Simulation summary

1. Mn3Fe in I4/mmm: PBEsol+DMFT theoretical band gap 0.00 eV
2. Na2TlAs in P21/m, (010) surface plane, 4.5 Å thick film: LDA (remark: doubtful: it includes the strain energy of another functional's geometry) surface energy 0.44 J/m2
3. Ga8P5Sb3 in R3, neutral vacancy on the Ga sublattice (V_Ga) (next to 4 P), 32-atom supercell, referenced to the pure elements: r2SCAN formation energy 2.69 eV
4. Ta3MnRu2 in P4/mmm, (110) surface plane, 4.3 Å thick film: MACE-MPA-0 (machine-learned potential) surface energy 2.12 J/m2
5. SrAu3Ga4 in P4/mmm: MACE-MPA-0 (machine-learned potential) volume 21.5 Å³/atom
6. Sc3Te4 in C2/m, (001) surface plane, 6.3 Å thick film: HSE06 work function 4.76 eV
7. Ta2AuAl, (110) film, about 8 Å thick, with Ga for the outermost Al: SG4 work function 4.46 eV
8. HfPdGe in P31m, substitutional Sb impurity at the Ge site (Sb_Ge) (next to 6 Hf and 3 Pd), 1/9 substitution: PET-OMAD-S (machine-learned potential) (remark: doubtful: the cell isn't fully relaxed) substitution energy 0.93 eV